{"formula": "inverse Heusler Fe2CoGe", "xc": "DFT (PBEsol)", "heat of formation [eV/atom]": -0.2}